According to PBEsol ΔSCF on r2SCAN+rVV10 geometries, a C atom (bonded to 2 H, C and S) of intact adsorbed EtSH on HfO₂(1̄11) (monoclinic, fluorinated, F coverage 18.3 nm⁻²) (coverage 0.76 per nm²) (remark: its lab check passed, but had no case like this; the surface is metastable, as it has a lower form; a bond of the surface opens) has a BE(C 1s) relative to E_vac of the surface prior to adsorption (single-line experimental calibration) of 291.49 eV.
According to RPBE ΔSCF on r2SCAN+rVV10 geometries, a C atom (in C5H5Ru; bonded to H, 2 C and Ru; one of 5 alike) of the adsorbed product of the step RuCp2 → Ru(C5H5)* + C5H5* on clean (110) surface of molybdenum (coverage 0.89 per nm²) (remark: its lab check passed, but had no case like this; the product may have lower forms) has a C 1s core-level binding energy relative to EF (calibrated against one experimental peak) of 284.44 eV.